DFT results

LDA run on monoclinic Sn4AsI2Br3 (C2/m, #12) (remark: doubtful: it includes the strain energy of another functional's geometry) finished: ΔH_mix relative to Sn4AsI5 (C2/m) and Sn4AsBr5 (C2/m) = -0.357 meV atom⁻¹